Formula	Space group	Functional	Result
triclinic KMn2O4	P1	r2SCAN+U	energy of formation -1.96 eV per atom
Sc4Ir7Ge6	Im-3m	DFT (PBE)	volume 16.2 Å³ per atom
RbPtF3	Pm-3m	r2SCAN meta-GGA	density 6.71 g/cm³; energy above competing phases 336 meV/atom; cohesive energy 3.63 eV/atom
rhombohedral CoTcO3	R-3	r2SCAN+U	density 6.32 g/cm³; energy above competing phases 19 meV/atom
CaV2O6	C2/c	r2SCAN+rVV10	density 3.72 g/cm³; energy above competing phases 42 meV/atom; cohesive energy 6.05 eV/atom
orthorhombic LaRu2B2	Fddd	r2SCAN meta-GGA	density of B p states at the Fermi level 0.072 per eV per atom of any kind
monoclinic KPdI3	P2/m	r2SCAN meta-GGA	density 3.95 g/cm³; energy above competing phases 49 meV/atom; cohesive energy 2.56 eV/atom
triclinic Na3Lu2Cl9	P1	HSE06 hybrid DFT	calculated band gap 6.68 eV